Simulation summary

At the HSE06 level, the O self-interstitial neighboring substitutional C on the Al site (O(i)–C(Al)) in corundum (aluminum(III) oxide) shows a total magnetic moment in charge state +2 of 1 μ_B, a total magnetic moment in charge state +1 of 0 μ_B, a total magnetic moment in charge state -1 of 0 μ_B and a total magnetic moment in charge state -3 of 0 μ_B.
At the HSE06 level, substitutional La on the Zr site neighboring substitutional La on the Zr site (La(Zr)–La(Zr)) in m-zirconium(IV) oxide shows a total magnetic moment in charge state -2 of 0 μ_B.
At the HSE06 level, an O vacancy defect neighboring substitutional Ti on the Hf site (v(O)–Ti(Hf)) in monoclinic hafnium(IV) oxide (P21/c) shows a total magnetic moment in charge state +2 of 0 μ_B, a total magnetic moment in charge state +1 of 1 μ_B, a total magnetic moment in charge state 0 of 2 μ_B, a total magnetic moment in charge state -1 of 1 μ_B and a total magnetic moment in charge state -2 of 2 μ_B.
At the HSE06 level, a Cl interstitial neighboring S at a substitutional site (Cl(i)–S(Si)) in elemental silicon-I shows a total magnetic moment in charge state +1 of 0 μ_B and a total magnetic moment in charge state 0 of 1 μ_B.
According to HSE06, an As vacancy defect neighboring substitutional O on the As site (v(As)–O(As)) in cubic aluminium arsenide (remark: the host may rearrange around O_As–v_As(0); O_As–v_As can rearrange into a lower defect) has a total magnetic moment in charge state 0 of 0 μ_B.
According to HSE06, substitutional Mg on the Hf site neighboring substitutional Ga on the Hf site (Mg(Hf)–Ga(Hf)) in hafnium zirconate (Pc) (ordered mixed crystal) (remark: the host may rearrange around Ga_Hf–Mg_Hf(+2); another spin is within 0.1 eV) has a total magnetic moment in charge state +2 of 1 μ_B.
At the HSE06 level, substitutional Al on the La site neighboring substitutional Al on the La site (Al(La)–Al(La)) in A-type lanthanum sesquioxide shows a total magnetic moment in charge state 0 of 0 μ_B.
At the HSE06 level, a H interstitial neighboring substitutional S on the N site (H(i)–S(N)) in wurtzite gallium mononitride shows a total magnetic moment in charge state +2 of 0 μ_B and a total magnetic moment in charge state 0 of 0 μ_B.
At the HSE06 level, substitutional Mg on the Ga site (Mg(Ga)) in beta-gallium sesquioxide shows a total magnetic moment in charge state +1 of 2 μ_B, a total magnetic moment in charge state 0 of 1 μ_B and a total magnetic moment in charge state -1 of 0 μ_B.
At the HSE06 level, a La vacancy defect neighboring substitutional Ca on the La site (v(La)–Ca(La)) in rhombohedral lanthanum aluminium oxide (R-3c) (remark: the host may rearrange around Ca_La–v_La(+1); a lower state of Ca_La–v_La(+1) may be missing) shows a total magnetic moment in charge state +1 of 1 μ_B.
According to HSE06, a Si-on-C antisite neighboring substitutional As on the Si site (Si(C)–As(Si)) in 4H-carborundum (remark: As_Si–Si_C can rearrange into a lower defect) has a total magnetic moment in charge state -1 of 0 μ_B.
According to HSE06, substitutional S on the O site neighboring substitutional C on the Si site (S(O)–C(Si)) in alpha-quartz silicon(IV) oxide (P3221) (remark: C_Si–S_O can rearrange into a lower defect) has a total magnetic moment in charge state +1 of 1 μ_B, a total magnetic moment in charge state 0 of 0 μ_B and a total magnetic moment in charge state -1 of 1 μ_B.
According to HSE06, Re on Mo's site next to a vacancy of S in 2H-MoS2 (P63/mmc) has a total magnetic moment in charge state +1 of 0 μ_B, a total magnetic moment in charge state 0 of 1 μ_B and a total magnetic moment in charge state -1 of 2 μ_B.
According to HSE06, substitutional Y on the Hf site neighboring substitutional F on the O site (Y(Hf)–F(O)) in zircon-type hafnium(IV) silicate (remark: the host may rearrange around F_O–Y_Hf(-2)) has a total magnetic moment in charge state -2 of 0 μ_B.
At the HSE06 level, an In vacancy defect neighboring substitutional W on the In site (v(In)–W(In)) in indium gallium zinc oxide (P2/m) (ordered mixed crystal) shows a total magnetic moment in charge state +2 of 2 μ_B, a total magnetic moment in charge state +1 of 1 μ_B, a total magnetic moment in charge state 0 of 0 μ_B and a total magnetic moment in charge state -1 of 1 μ_B.
According to HSE06, N on P's site next to a vacancy of In in zinc-blende InP (F-43m) (remark: N_P–v_In(+3) can rearrange into a lower defect; the host may rearrange around N_P–v_In(+3); N_P–v_In can rearrange into a lower defect) has a total magnetic moment in charge state +3 of 0 μ_B.
At the HSE06 level, substitutional Si on the Ge site neighboring substitutional N on the O site (Si(Ge)–N(O)) in rutile germanium(IV) oxide (P42/mnm) (remark: N_O–Si_Ge(+5) may not be converged) shows a total magnetic moment in charge state +5 of 0 μ_B.
According to HSE06, substitutional Zr on the Al site neighboring substitutional C on the N site (Zr(Al)–C(N)) in wurtzite aluminium nitride has a total magnetic moment in charge state +3 of 1 μ_B, a total magnetic moment in charge state +1 of 1 μ_B, a total magnetic moment in charge state 0 of 0 μ_B and a total magnetic moment in charge state -1 of 1 μ_B.